Simulation summary

r²SCAN gives a (112)-oriented NiPtSi surface (space group Pnma) (spin-unpolarized) a work function of 5.09 eV.
r²SCAN predicts that NbRuAs (space group F-43m) has a net moment of 0.00 μB per atom.
r²SCAN, with faces that a learned potential relaxed and DFT didn't gives TmBiS3 (space group R-3) a formation energy of a 5 nm particle, from slabs that a learned potential relaxed and DFT didn't of -1.268 eV per atom.
Our DFT code (PBE-D4) predicts that Mg-MOF-74 with Ni substituted at 2 of the six metal sites and F on the linker rings has a binding of PH3 of 96.6 kJ/mol, a binding of CO2 of 44.8 kJ/mol, a largest sphere that fits of 11.2 Å and a largest sphere that passes of 9.7 Å.
r²SCAN+U ΔSCF predicts that NaLi₃I₄ (space group Pm-3m) has a Stokes shift of Eu²⁺ of 0.09 eV and a depth of Eu²⁺'s 5d level below the conduction band of 1.40 eV.
G0W0 from r²SCAN gives Li7AlTa2O10 (space group P-1) a least direct gap by G0W0 from r2SCAN of 7.58 eV and an excess of the least direct gap over the band gap by G0W0 from r2SCAN of 0.17 eV.
VASP (PBEsol) gives beryllium-doped GaSb with a dopant concentration of 10^19.35 cm⁻³, annealed at 450 °C after growth at 625 °C, an anion share of 1 and a hydrogen partial pressure of 10^−2 bar a log10 of the holes per cm³ of 19.39, an acceptor level of 0.0100 eV, a log10 of the compensating charge per cm³ of 14.24 and a supersaturation of -0.547 eV.
r²SCAN gives TiCu₂Si₂ (space group I4/mmm) a density of 5.71 g/cm³, a cohesive energy of 4.66 eV/atom and a states at Fermi level of 0.222 per eV per atom.
r²SCAN predicts that NaAlF₄ (space group Cmcm) has a density of 2.98 g/cm³, an energy above competing phases of 10 meV/atom and a cohesive energy of 4.97 eV/atom.
the study of a defect (r²SCAN+rVV10, against HSE06's band edges, with one trapped carrier's self-interaction removed) gives Na_Cd in TlCdCl₃ (space group Pnma) a defect's formation energy in mid-gap, under the growth that favours it of -0.48 eV, a peak energy of the emission of 2.40 eV and a defect's classical barrier to capture of 1.46 eV.
r²SCAN predicts that Si: the Si(001) surface with 1 C, 2 Cl and 1 Si added, structure 72e4f4 has an energy from the start of -2.00 eV.
r²SCAN+rVV10 gives IrB₂ (space group C2/m) a density of 12.63 g/cm³, a cohesive energy of 6.83 eV/atom and a states at Fermi level of 0.36 per eV per atom.
r²SCAN+rVV10 predicts that a (10-10)-oriented InGaO₃ II surface has a semilocal electron affinity of 4.38 eV and a semilocal ionisation energy of 6.61 eV.
r²SCAN+rVV10 gives LiTlSO₄ (space group P6₃) an energy of formation of -1.74 eV per atom.
r²SCAN gives post-perovskite CaPtO₃ a density of 8.23 g/cm³, an energy above competing phases of -16 meV/atom and a cohesive energy of 5.05 eV/atom.
r²SCAN+rVV10 gives ScGaSeS₂ (space group P-3m1) a volume of 23.0 Å³ per atom.